Simulation summary

hexagonal ZnTe (P63mc), biaxial ε_∥ = +1.2%, (10-10) plane by r2SCAN => total (electronic + ionic) dielectric constant 10; vs measured: unstrained ZnTe (zincblende, F-43m): static permittivity = 10.4
Rb3NaCuI5 (Imm2) by AM05 => hole effective mass (harmonic mean over directions) 1.102 m_0
TiNbAl intermetallic (P63/mmc) by WC => mean density of states in a window of roughly ±0.2 eV centred on E_F 0.472 states/eV per atom
PdNiAgIn2 intermetallic (P3m1), P = 4 GPa by vdW-DF3-opt1 => volume per atom 17 A^3/atom
lithium lead sulfide Li2Pb2S3 (C2/m) by rVV10 (remark: doubtful: it includes the strain energy of another functional's geometry) => E_f -1.0 eV per atom
HfPd2Au (I4/mmm) by PET-OMat-S (machine-learned potential) => arithmetic mean of the Voigt and Reuss shear moduli 68.49 GPa, Young's modulus E in the Hill approximation 181.2 GPa, C11 229.5 GPa, C12 151.3 GPa, C13 133.1 GPa, C33 238.8 GPa
MnCo2Pd (P4mm), at 6 GPa by PET-OMat-S (machine-learned potential) => lowest optical phonon frequency at Γ (imaginary shown as negative) 118.4 1/cm
calcium tin telluride CaSnTe2 (P4/mmm) by PBEsol => C33 116.2 GPa, C44 12.71 GPa, polycrystalline Poisson's ratio ν (Hill average) 0.266, longitudinal wave speed c_L in a polycrystal 3.760 km s⁻¹, S-wave velocity of the polycrystalline material 2.124 km s⁻¹, elastic Debye temperature θ_D 223.5 K
InBiS2 (C2/m) by PBEsol => shortest S–neighbor distance in the first coordination shell 2.581 Å, maximum distance from S to its first-shell neighbors 2.775 Å
MgSeO4 (I-4), biaxial ε_∥ = +0.75%, (001) plane by SevenNet-l3i5+D3(BJ) (machine-learned potential) => strain energy 0.066 meV atom⁻¹, average in-plane stress (tensile positive) 0.080 GPa
Ga4NP2Bi (R3m) by LDA => volume per atom 20 A^3/atom
AlB2-type ScB2 (P6/mmm) by OFR2 => mean density of states in a window of roughly ±0.4 eV centred on E_F 0.287 states/eV per atom
VPd3 (Pm-3m), +2.4% biaxial strain in the (111) plane by r2SCAN (remark: not the ground state) => maximum atom-resolved spin moment 1.887 μB, strain energy 17.33 meV atom⁻¹, average in-plane stress (tensile positive) 7.226 GPa
ordered In0.5Ga0.5As0.5P0.5 (P-4m2), -1.5% [001] uniaxial strain by GFN1-xTB (tight binding) => volume per atom 24 A^3/atom
lithium strontium silver oxide LiSr2AgO4 (P4/mmm), +3% [001] uniaxial strain by MACE-MPA-0+D3(BJ) (machine-learned potential) (remark: without LO-TO splitting) => top zone-centre optical mode 551 1/cm
vanadium nickel arsenide VNiAs (P-62m) by PBEsol => ρ(300 K) 74 μΩ·cm
Ag2GaBO4 (I-4), +0.75% biaxial strain in the (001) plane by r2SCAN => calculated E_g 0.9 eV
LaNaSSe (R3m) by r²SCANh => calculated E_g 3.2 eV
HfPdCu intermetallic (I4mm) by PBEsol => ρ(300 K) 18 μΩ·cm
Zr4CoAg intermetallic (P4/mmm) by PBEsol => lowest optical phonon frequency at Γ (imaginary shown as negative) 67.65 1/cm
KLi2Sb (R3m) by PET-OMat-S+D3(BJ) (machine-learned potential) => bulk modulus 19 GPa
Nb3Ta2CN4 (P3m1) by MACE-MPA-0 (machine-learned potential) => bulk modulus 357 GPa
AgRuAu2 intermetallic (I-4m2) by HSE06 => bulk modulus 140 GPa
Ra2LaSbO6 (R-3) by OFR2 => calculated E_g 4.1 eV
2-MnP4, +2% (010) biaxial strain, out-of-plane dimension fixed by MACE-MPA-0+D3(BJ) (machine-learned potential) => strain energy 14.68 meV atom⁻¹, average in-plane stress (tensile positive) 8.029 GPa
Sn2Ge2STe2Se (Pm) by r2SCAN (remark: doubtful: it includes the strain energy of another functional's geometry) => E_f -0.2 eV per atom
AgCu2AsTe4 (I-42m) by PBEsol => mean density of states in a window of roughly ±0.2 eV centred on E_F 0.309 states/eV per atom
Pd5GeP (P4/mmm) by HSE06 => calculated E_g 0.0 eV
manganese sulfide MnS2 (Pa-3) by HSE06 => magnetic moment per atom 0.3 Bohr magnetons per atom
CaYbCo4Ge4 (Cmmm) by PBEsol (remark: doubtful: it relaxed to a cell whose proportions differ from the given one's by over 8%) => mean density of states in a window of roughly ±0.4 eV centred on E_F 1.539 states/eV per atom, arithmetic mean of the Voigt and Reuss shear moduli 70.15 GPa, Young's modulus E in the Hill approximation 175.7 GPa, highest Gamma-point phonon wavenumber of the calculated cell 310.0 1/cm, energy of mixing ΔE_mix (reference states: YbCo2Ge2 and CaCo2Ge2, both in space group I4/mmm) 1.534 meV atom⁻¹, polycrystalline Poisson's ratio ν (Hill average) 0.252
Y3RuAu2 intermetallic (P4/mmm) by optB88-vdW => mean density of states in a window of roughly ±0.2 eV centred on E_F 0.622 states/eV per atom
lithium lutetium niobium oxide LiLu2NbO6 (R3) by HSE06 => calculated E_g (direct) 5.509 eV